HSE06+SOC run on AgLuSi [P-62m, hexagonal], valence-band holes finished: Seebeck coefficient at 300 K (doping 1e+18 per cm³) = -17 μV/K, Seebeck coefficient at 300 K (doping 1e+19 per cm³) = -17 μV/K, Seebeck coefficient at 300 K (doping 1e+20 per cm³) = -14 μV/K, Seebeck coefficient at 300 K (doping 1e+21 per cm³) = 36 μV/K
r2SCAN+SOC run on BaHf2Mg2O7 [I4/mmm, tetragonal], valence-band holes finished: Seebeck coefficient at 300 K (doping 1e+18 per cm³) = 655 μV/K, Seebeck coefficient at 300 K (doping 1e+19 per cm³) = 457 μV/K, Seebeck coefficient at 300 K (doping 1e+20 per cm³) = 261 μV/K, Seebeck coefficient at 300 K (doping 1e+21 per cm³) = 82 μV/K